First-principles data

Calculations on ilmenite-type MgSnO3 with vdW-DF-cx yield a volume per atom of 11.4 Å³ per atom. Calculations on trigonal MoCl3 [P-31c, trigonal] with r2SCAN+U+rVV10 yield a crystallographic density Dx of 3.46 g/cc and a decomposition energy (negative if stable) of -314 meV/atom. In experiments on MoCl3 (monoclinic), the density is 3.74 g/cm³ (298 K). With HSE06, we obtain for TlAuF4 [I4/mcm] a ΔHf of -1.46 eV/atom. Calculations on monoclinic FeI3 [C2/m, monoclinic] with r2SCAN+U+rVV10 yield a ΔHf of -0.21 eV/atom.